{"formula": "ZnAs", "sg": "P21/c", "case": "temperature: 300", "xc": "derived from AMSET without the carriers' screening of phonons (r2SCAN's bands fitted to HSE06's, with spin-orbit coupling), and from the phonons' Boltzmann equation (r2SCAN)", "peak figure of merit with electrons at 300 K for the calculated lattice": 0.09}